First-principles data

rhombohedral MgGeS2 (R-3m, rhombohedral); HSE06 with spin-orbit coupling; excess of the least direct gap over the band gap by HSE06 with spin-orbit coupling 0.31 eV; narrowing of HSE06's band gap by spin-orbit coupling 0.00 eV
La3Cu3Sb4 (I-43d); HSE06 with spin-orbit coupling; excess of the least direct gap over the band gap by HSE06 with spin-orbit coupling 0.06 eV; narrowing of HSE06's band gap by spin-orbit coupling 0.14 eV
tetragonal B14As3P11 (P-4m2, tetragonal); HSE06 with spin-orbit coupling; excess of the least direct gap over the band gap by HSE06 with spin-orbit coupling 0.00 eV; narrowing of HSE06's band gap by spin-orbit coupling 0.05 eV